Calculated properties

LDA gives MgGa2GeN4 (space group Pm) a volume of 11.4 Å³/atom.